Computed values

MACE-MPA-0 (machine-learned potential) predicts that TaCo3Si5 in Imm2 (remark: without LO-TO splitting) has a highest zone-center phonon of 343 cm-1.
PBEsol predicts that CaCu2In in R-3m has a volume of 20 Å³/atom.
r²SCAN-L predicts that Nb4TaC4 in I4/m, No. 87 has a density of states within about 0.2 eV of the Fermi level of 0.354 states/eV per atom.
r2SCAN gives Sr4CaTe5 in R-3m an electron effective mass of 0.36 m_e.
HSE06 gives PtIrCu2Al6 in P3m1 a density of states within about 0.2 eV of the Fermi level of 0.175 states/eV per atom.
optB88-vdW predicts that IrInF6 in R-3m has an electron effective mass of 1.15 m_e.
r2SCAN predicts that TaNbMn2Ni4 in P4/mmm, No. 123 (-1% [001] uniaxial strain) has a mean transverse strain of 0.407 %.
r²SCAN+D3(BJ) gives Mo2ReS3Se3 in Cm, No. 8 a density of states within about 0.2 eV of the Fermi level of 0.403 states/eV per atom.
AM05 gives IrPd2NiSi4 in Pm, No. 6 a density of states within about 0.2 eV of the Fermi level of 0.245 states/eV per atom.
HSE06 gives SbSeO in I4/mmm, No. 139 (using the SbSO cell parameters) a density of states within about 0.2 eV of the Fermi level of 0.056 states/eV per atom.
SCAN+rVV10 gives In5GaP5As in Pmm2, No. 25 a calculated band gap of 0.7 eV.
PET-OMat-S (machine-learned potential) predicts that Sc4Ru3Pd in Cmmm, No. 65 has a volume of 17 Å³/atom.
r2SCAN predicts that VRuGa in P63/mmc has an elastic constant C33 of 438.3 GPa, an elastic constant C44 of 17.08 GPa and a Poisson's ratio (Hill average) of 0.387.
SG4 predicts that Mg2SbN3 in C2/c, No. 15 has a calculated smallest direct gap of 1.284 eV.
optB88-vdW predicts that AgCdSeF in P4/nmm, No. 129 (using the AgPbSeF cell parameters) has a density of states within about 0.2 eV of the Fermi level of 0.178 states/eV per atom.
r2SCAN predicts that C7H5P in Pc, No. 7 (-0.5% [010] uniaxial strain) (remark: doubtful: the cell may not be fully relaxed) has a hole mass (harmonic mean over directions) of 3.457 m_e.
AM05 predicts that NbMoRuCo in F-43m, No. 216 (+2.4% strain along [111], no Poisson relaxation) has a magnetic moment of 0.2 μB/atom.
MS0 gives PtCu2Al4 in C2/m, No. 12 a density of states within about 0.2 eV of the Fermi level of 0.346 states/eV per atom.
PBEsol gives LuV2 in P6/mmm, No. 191 (using the UV2 cell parameters) a mean distance to the nearest neighbour of 2.489 Å and a mean distance from the Lu site to its 2 nearest neighbours of 2.489 Å.
PBEsol predicts that NaSrRhF6 in P312 (+0.8% biaxial strain in the (0001) plane) (remark: doubtful) has an electron effective mass of 4.49 m_e.
vdW-DF2 gives oxygen (O) in I4/mmm, No. 139 (under 4 GPa) a density of states within about 0.2 eV of the Fermi level of 0.444 states/eV per atom and a mean Fermi velocity of 4.953 10⁵ m/s.
r2SCAN gives Ge5Si2 in R3m, No. 160 a volume of 22 Å³/atom.
PBEsol predicts that SmSF in R-3m, No. 166 has a formation energy of -2.6 eV/atom.
MS0 predicts that Mo5Fe in C2/m has a magnetic moment of 0.4 μB/atom.